First-principles data

The (100) facet of ordered Mg0.6Zn0.4O (C2/m) (film 12.9 angstroms in thickness) was studied in TPSS, where its work function equals 4.93 eV. Within DFT (PBE), the (100) facet of D023 ZrAl3 (I4/mmm) (film 8.0 angstroms in thickness) is found to have a work function of 3.95 eV. As measured, ZrAl3 (phase not stated) has a work function of 3.31 eV (1400 K, approximate).